| Compound | Symmetry | System | Functional | Remark | CQ(⁶⁹Ga) [MHz] | Local spin population from Voronoi analysis [electrons] |
|---|---|---|---|---|---|---|
| wurtzite GaN | P63mc | Ga on N's site, charge +1, spin 3/2, about C3v symmetry, nucleus: Ga with 3 N at 1.92 Å and 1 Ga at 2.34 Å, 2.34 Å from the atom with the most spin | DD-PBE0 on HSE06 geometries | - | 37.7 | 0.183 |
| β-Ga2O3 | - | Mg incorporated on the Ga sublattice (Mg_Ga), charge 0, spin 1/2, on the Ga site with 6 O at a mean 2.00 Å, about C1 symmetry, nucleus: Ga with 6 O at 1.93 to 2.09 Å, 2.09 Å from the atom with the most spin | r²SCAN on HSE06 geometries | - | 16.9 | -0.006 |
| Ga1 In1 O4 Zn1 | P2/m, no. 10 | defect pair of H at an interstitial site and F at an interstitial site (H_i–F_i), Ga and Zn ordered in rows, charge +1, spin 1/2, about C1 symmetry, nucleus: Ga with 4 O at 1.81 to 1.86 Å, 2.6 Å from the atom with the most spin | DD-PBE0 on HSE06 geometries | a lower, rearranged state exists | 16.9 | -0.008 |